Simulation summary

DFT-r2SCAN run on wurtzite AlN, vacancy-calcium pair (V_Al–Ca_Al), μ_tot(q = +2) = 2 μB, μ_tot(q = +1) = 1 μB (remark: the same atoms are lower as another defect; such energies were too low in their lab check) finished: vertical emission energy if radiative (electron capture at charge +2) = 4.22 eV, vertical photoionization energy (hole release from charge +2) = 0.69 eV
HISS run on monoclinic HfO2 in P21/c, Si on Hf's site next to a vacancy of O, on the O site with 3 Hf neighbours at a mean 2.08 Å, net spin 0 μB at charge 0 and 1 μB at charge -1 (remark: the host also self-traps holes; such values missed their lab check) finished: vertical emission energy if radiative (hole capture at charge -1) = 3.92 eV
DFT-HSE06 run on ZrHfO4 in Pc, titanium substitutional on hafnium, μ_tot(q = +2) = 2 μB, μ_tot(q = +1) = 1 μB (remark: the same atoms are lower as another defect; such energies were too low in their lab check) finished: vertical emission energy if radiative (electron capture at charge +2) = 3.88 eV
DD-r2SCAN run on monoclinic ZrO2 in P21/c, silver substitutional on zirconium, μ_tot(q = -2) = 1 μB, μ_tot(q = -3) = 0 μB (remark: the host also self-traps holes; such values missed their lab check) finished: vertical emission energy if radiative (hole capture at charge -3) = 2.04 eV, vertical photoionization energy (hole release from charge -2) = 4.45 eV
HISS run on corundum (Al2O3), vacancy-germanium pair (V_O–Ge_Al), μ_tot(q = -2) = 1 μB, μ_tot(q = -3) = 0 μB (remark: the same atoms are lower as another defect; a lower electronic state was found; such values missed their lab check) finished: vertical emission energy if radiative (electron capture at charge -2) = 0.23 eV, vertical photoionization energy (electron release from charge -3) = 3.08 eV, vertical emission energy if radiative (hole capture at charge -3) = 6.36 eV, vertical photoionization energy (hole release from charge -2) = 9.22 eV
DFT-r2SCAN run on beta-Ga2O3 in C2/m, Hf on Ga's site next to a vacancy of O, on the Ga site with 6 O neighbours at a mean 2.00 Å and the O site with 4 Ga neighbours at a mean 2.01 Å, net spin 1 μB at charge +2 and 0 μB at charge +1, in a metastable form at charge +2 and +1 (remark: one charge is never the lowest (negative U); the pair isn't bound at some charges; the host also self-traps holes; such energies were too low in their lab check) finished: vertical emission energy if radiative (hole capture at charge +1) = 0.32 eV, vertical photoionization energy (hole release from charge +2) = 2.54 eV
DFT-r2SCAN run on cubic Y2O3 in Ia-3, antimony substitutional on yttrium, yttrium site having 6 oxygen neighbours, mean distance 2.28 Å, excess of spin-up over spin-down worth 0 μB at charge -2 and 1 μB at charge -3 (remark: it has rearranged away from the named sites; one charge is never the lowest (negative U); one charge would lose its carrier to a band; the host also self-traps holes; such energies were too low in their lab check) finished: vertical emission energy if radiative (hole capture at charge -3) = 2.81 eV
DFT-r2SCAN run on diamond cubic Si in Fd-3m, Au on Si's site next to interstitial C, net spin 2 μB at charge +1 and 1 μB at charge 0 (remark: the same atoms are lower as another defect; the spin is unsure; such energies were too low in their lab check) finished: vertical emission energy if radiative (electron capture at charge +1) = 0.68 eV, vertical photoionization energy (hole release from charge +1) = 0.09 eV
HISS run on hexagonal GaN, nitrogen-arsenic pair (N_i–As_N), μ_tot(q = 0) = 1 μB, μ_tot(q = -1) = 0 μB (remark: the pair isn't bound at some charges; such values missed their lab check) finished: vertical emission energy if radiative (electron capture at charge 0) = 0.28 eV, vertical photoionization energy (electron release from charge -1) = 1.50 eV, vertical emission energy if radiative (hole capture at charge -1) = 2.56 eV, vertical photoionization energy (hole release from charge 0) = 3.77 eV
DD-r2SCAN run on zincblende GaAs in F-43m, vacancy-sulfur pair (V_Ga–S_As), μ_tot(q = -1) = 1 μB, μ_tot(q = -2) = 0 μB (remark: such values missed their lab check) finished: vertical emission energy if radiative (electron capture at charge -1) = 0.68 eV, vertical photoionization energy (electron release from charge -2) = 0.96 eV, vertical emission energy if radiative (hole capture at charge -2) = 0.39 eV, vertical photoionization energy (hole release from charge -1) = 0.67 eV
HISS run on rutile SnO2 in P42/mnm, chromium substitutional on tin, μ_tot(q = 0) = 2 μB, μ_tot(q = -1) = 3 μB (remark: such values missed their lab check) finished: vertical emission energy if radiative (electron capture at charge 0) = 1.32 eV, vertical photoionization energy (electron release from charge -1) = 3.23 eV, vertical emission energy if radiative (hole capture at charge -1) = 0.82 eV, vertical photoionization energy (hole release from charge 0) = 2.73 eV
HISS run on rocksalt MgO, carbon substitutional on oxygen, μ_tot(q = 0) = 2 μB, μ_tot(q = -1) = 1 μB (remark: such values missed their lab check) finished: vertical emission energy if radiative (electron capture at charge 0) = 2.05 eV, vertical photoionization energy (electron release from charge -1) = 4.61 eV, vertical emission energy if radiative (hole capture at charge -1) = 3.20 eV, vertical photoionization energy (hole release from charge 0) = 5.76 eV
DD-r2SCAN run on ZnGaInO4 in P2/m, zinc-gallium pair (Zn_Ga–Ga_Zn), ordered cation arrangement, net magnetization 1 μB (q = +1), 0 μB (q = 0), local-minimum rather than ground-state structure for q = +1 (remark: such values missed their lab check) finished: vertical emission energy if radiative (electron capture at charge +1) = 2.01 eV, vertical photoionization energy (hole release from charge +1) = 2.07 eV